Computed values

vdW-DF3-opt1 predicts that an Au substitutional on Zn in Zn₆Mo (space group Fm3̄m) (1 in every 24 substituted) has a DOS within ~0.4 eV of EF of 0.632 states/eV per atom.
optB88-vdW gives MoGe (space group P213) a DOS within ~0.4 eV of EF of 0.746 states/eV per atom.
hybrid DFT (HSE06) gives a neutral In-on-Ag antisite defect in In₅AgCa₂ (space group I4/mmm) (32-atom supercell) a DOS within ~0.4 eV of EF of 0.389 states/eV per atom.
hybrid DFT (HSE06) predicts that Ta substituting for Ti in TiCu2 (space group Fd-3m) (1 in 8) (remark: doubtful) has a total spin magnetic moment of the cell of 17.62 μ_B.
vdW-DF2 gives a neutral Al-on-Co antisite defect (site 1 of 3) in Al₂Co₅Ir (space group Amm2) (32-atom supercell) a DOS within ~0.4 eV of EF of 1.116 states/eV per atom, a spin polarization near the Fermi level of -57.83 %, a total spin magnetic moment of the cell of 24.15 μ_B and a largest local magnetic moment (spin contribution) of 1.571 μ_B.
r2SCAN+rVV10 gives a Se substitutional on S (site 4 of 5) in Ge₄Sb₄S₅Te₅ (space group P1) (1 in every 10 substituted) a calculated energy gap between occupied and unoccupied states of 0.000 eV.
hybrid DFT (HSE06) predicts that LiVF6 (space group C2/m) has a shortest interatomic distance of 1.767 angstrom.
DFT-LDA predicts that Na substituting for Sb (6-fold site) in Sb4Te3 (space group R-3m) (1 in 16) has a calculated energy gap between occupied and unoccupied states of 0.000 eV.
PET-OMat-S (machine-learned potential) predicts that SnCa₂Te₃ (space group P3̄m1) has an enthalpy of formation of -1.2 eV atom⁻¹.
MACE-MPA-0 (machine-learned potential) predicts that the (10-10) surface of La3PdGa3Ge2 (space group P-62m) (18.8 Å film) has a surface energy of 0.8 J/m².
r2SCAN+rVV10 predicts that Sn₄Ge₄Se₅Te₃ (space group Pm) has an average spacing between adjacent layers of 11.64 angstrom.
MACE-MPA-0 (machine-learned potential) predicts that In3P2Sb (space group Cm) has a polycrystalline transverse sound velocity of 2.084 km s⁻¹ and a Debye characteristic temperature from elastic data of 225.2 K.